crystal	system	method	remark	result
low-density non-crystalline InGaZnO$_{4}$ (mass density 5.24 g/cm³)	O atom (bonded to 1 In and 2 Ga; 3.00 Å from the defect) at an O vacancy holding one H (charge +1; as H on metal; the missing O was bonded to 1 In and 2 Zn; nearest metals In at 1.9 Å, Zn at 2.2 Å, Zn at 2.3 Å, Zn at 3.3 Å and In at 4.1 Å)	r²SCAN	such values missed their lab check; a learned potential made the glass; includes a lasting rearrangement of the glass	nuclear quadrupole coupling constant C_Q of ¹⁷O 4.83 MHz; electric field gradient asymmetry parameter 0.77
amorphous In-Ga-Zn-O (In:Ga:Zn = 5:1:6)	O atom (bonded to 1 In, 1 Ga and 2 Zn; 2.83 Å from the defect) at interstitial H (charge -1; as a hydroxyl; nearest metals Zn at 2.4 Å, Zn at 2.5 Å, Zn at 2.5 Å, Ga at 2.7 Å and In at 2.8 Å)	r²SCAN	such values missed their lab check; a learned potential made the glass; it may ionize in a larger cell; metals trap two of the electrons, and in HSE06 such forms are almost never as stable as charge +1; includes a lasting rearrangement of the glass	nuclear quadrupole coupling constant C_Q of ¹⁷O -1.73 MHz; electric field gradient asymmetry parameter 0.31
amorphous In-Ga-Zn oxide (In:Ga:Zn = 1:2:1)	O atom (bonded to 1 In, 1 Ga and 2 Zn at 1.85 to 2.18 Å), defect-free, quenched sample 4	HSE06 on r2SCAN geometries	such values missed their lab check; a learned potential made the glass	nuclear quadrupole coupling constant C_Q of ¹⁷O -1.99 MHz
amorphous In-Ga-Zn oxide (In:Ga:Zn = 4:2:3)	O atom (neighbours Ga at 1.91 Å (which has 4 O), Zn at 2.03 Å (4 O), In at 2.11 Å (4 O), In at 2.22 Å (5 O); 2.43 Å from the defect) at an O vacancy (charge +2; the missing O was bonded to 2 In, 1 Ga and 1 Zn; nearest metals In at 2.0 Å, Zn at 2.3 Å, Ga at 2.3 Å, In at 2.7 Å and In at 3.4 Å)	r²SCAN	such values missed their lab check; a learned potential made the glass; the structure isn't a minimum in HSE06; the sign means little, as η is near 1	nuclear quadrupole coupling constant C_Q of ¹⁷O -1.45 MHz; electric field gradient asymmetry parameter 0.96
amorphous In-Ga-Zn-O (In:Ga:Zn = 2:1:2)	O atom (bonded to 2 In and 2 Zn at 1.94 to 2.23 Å), pristine, quenched model 4	LAK on r2SCAN geometries	such values missed their lab check; a learned potential made the glass	nuclear quadrupole coupling constant C_Q of ¹⁷O 1.52 MHz
amorphous In-Ga-Zn-O (In:Ga:Zn = 3:1:1)	O atom (bonded to 1 In, 1 Ga and 1 Zn; 2.38 Å from the defect) at an O vacancy holding two H (charge 0; as two H on metals; the missing O was bonded to 1 In and 3 Zn; nearest metals Zn at 1.9 Å, Zn at 2.1 Å, In at 2.1 Å, Zn at 2.8 Å and Zn at 3.3 Å)	r²SCAN	such values missed their lab check; a learned potential made the glass	nuclear quadrupole coupling constant C_Q of ¹⁷O 4.17 MHz; electric field gradient asymmetry parameter 0.50
amorphous oxide of In and Zn in the atomic ratio 1:3	O atom (bonded to 2 In and 2 Zn; 3.51 Å from the defect) at interstitial H (charge -1; as H on metal; nearest metals Zn at 1.6 Å, Zn at 1.7 Å, In at 2.7 Å, Zn at 2.7 Å and In at 2.8 Å)	HSE06 on r2SCAN geometries	such values missed their lab check; a learned potential made the glass; usually not the lowest form at this charge	nuclear quadrupole coupling constant C_Q of ¹⁷O 3.75 MHz
amorphous In-Ga-Zn-O (In:Ga:Zn = 1:3:6)	O atom (bonded to 1 Ga and 3 Zn; 3.02 Å from the defect) at an O vacancy (charge 0; the missing O was bonded to 4 Zn; nearest metals Zn at 1.6 Å, Zn at 1.7 Å, Zn at 1.8 Å, Zn at 1.9 Å and Zn at 2.7 Å)	r²SCAN	such values missed their lab check; a learned potential made the glass	nuclear quadrupole coupling constant C_Q of ¹⁷O 2.77 MHz; electric field gradient asymmetry parameter 0.37
amorphous In-Ga-Zn oxide (In:Ga:Zn = 2:1:1)	O atom (bonded to 1 In, 1 Ga and 1 Zn; 3.58 Å from the defect) at an O vacancy (charge 0; the missing O was bonded to 2 In and 2 Zn; nearest metals Zn at 1.6 Å, Zn at 1.9 Å, In at 2.1 Å, In at 2.5 Å and Ga at 3.4 Å)	HSE06 on r2SCAN geometries	such values missed their lab check; a learned potential made the glass	nuclear quadrupole coupling constant C_Q of ¹⁷O 5.56 MHz
amorphous In-Ga-Zn-O (In:Ga:Zn = 1:3:2)	O atom (bonded to 2 Ga and 1 Zn; 3.80 Å from the defect) at interstitial H (charge -1; as H on metal; nearest metals Zn at 1.9 Å, In at 1.9 Å, Ga at 2.6 Å, In at 2.8 Å and Zn at 2.8 Å)	r²SCAN	such values missed their lab check; a learned potential made the glass; usually not the lowest form at this charge; includes a lasting rearrangement of the glass	nuclear quadrupole coupling constant C_Q of ¹⁷O 4.25 MHz; electric field gradient asymmetry parameter 0.44
amorphous oxide of Ga and Zn in the atomic ratio 1:2	O atom (bonded to 1 Ga and 3 Zn at 1.86 to 2.16 Å), pristine, quenched model 2	r2SCAN with semicore states	such values missed their lab check; a learned potential made the glass	nuclear quadrupole coupling constant C_Q of ¹⁷O 2.00 MHz
amorphous oxide of In and Ga in the atomic ratio 3:1	O atom (bonded to 2 In and 1 Ga; 3.58 Å from the defect) at interstitial H (charge -1; as a hydroxyl; nearest metals Ga at 2.4 Å, Ga at 2.5 Å, In at 2.7 Å, Ga at 2.8 Å and In at 3.0 Å)	r²SCAN	such values missed their lab check; a learned potential made the glass; it may ionize in a larger cell; metals trap two of the electrons, and in HSE06 such forms are almost never as stable as charge +1; includes a lasting rearrangement of the glass	nuclear quadrupole coupling constant C_Q of ¹⁷O 3.62 MHz; electric field gradient asymmetry parameter 0.65
amorphous In-Ga-Zn-O (In:Ga:Zn = 1:1:2)	O atom (bonded to 3 In and 1 Zn; 2.87 Å from the defect) at an O vacancy holding one H (charge -1; as H on metal; the missing O was bonded to 3 In and 1 Zn; nearest metals Zn at 1.9 Å, In at 2.2 Å, In at 2.6 Å, In at 3.1 Å and Zn at 3.7 Å)	r²SCAN	such values missed their lab check; a learned potential made the glass; metals trap two of the electrons, and in HSE06 such forms are almost never as stable as charge +1; includes a lasting rearrangement of the glass	nuclear quadrupole coupling constant C_Q of ¹⁷O 1.23 MHz; electric field gradient asymmetry parameter 0.54
amorphous oxide of In and Zn in the atomic ratio 1:2	O atom (bonded to 3 In and 1 Zn; 2.69 Å from the defect) at an O vacancy (charge +2; the missing O was bonded to 3 In and 2 Zn; nearest metals Zn at 2.2 Å, In at 2.4 Å, In at 2.4 Å, Zn at 2.4 Å and In at 2.6 Å)	r²SCAN	such values missed their lab check; a learned potential made the glass	nuclear quadrupole coupling constant C_Q of ¹⁷O 1.55 MHz; electric field gradient asymmetry parameter 0.74
amorphous oxide of In and Zn in the atomic ratio 2:1	O atom (bonded to 3 In at 2.12 to 2.23 Å), pristine, quenched model 1	r²SCAN	such values missed their lab check; a learned potential made the glass	nuclear quadrupole coupling constant C_Q of ¹⁷O 3.94 MHz; electric field gradient asymmetry parameter 0.49
amorphous In-Zn oxide (In:Zn = 1:1)	O atom (bonded to 2 In and 1 Zn; to 2 In and 2 Zn without the defect; 3.39 Å from the defect) at an O vacancy holding one H (charge -1; as H on metal; the missing O was bonded to 2 In and 1 Zn; nearest metals In at 1.9 Å, Zn at 2.1 Å, In at 2.2 Å, In at 3.2 Å and Zn at 3.6 Å)	r²SCAN	such values missed their lab check; a learned potential made the glass; the structure isn't a minimum in HSE06; it may ionize in a larger cell; metals trap two of the electrons, and in HSE06 such forms are almost never as stable as charge +1	nuclear quadrupole coupling constant C_Q of ¹⁷O -1.90 MHz; electric field gradient asymmetry parameter 0.80